DFT results

crystal & method & remark & result \\
\hline
stack of two Ca2N monolayers & r2SCAN+rVV10 & - & work of separation 1.352 J/m²; shear stiffness 8.3 GPa/nm; gap between the layers' outermost nuclei 3.730 Å \\
rhombohedral NaInS2(10-14) with a tetragonal ZrSiS(001) overlayer & r2SCAN+rVV10 & this method failed a lab check: work of separation & work of separation 0.32 J/m² \\
SnSe(010) [Cmcm] with a cubic NdSe(100) overlayer & r2SCAN+rVV10 & this method failed a lab check: work of separation & work of separation 0.82 J/m² \\
Na(110)/BN(0001) (layered boron nitride structure) & r2SCAN+rVV10 & this method failed its lab check & work of separation 0.16 J/m²; work of adhesion (at most twice the metal's surface energy) 0.16 J/m²; contact angle 112 degrees \\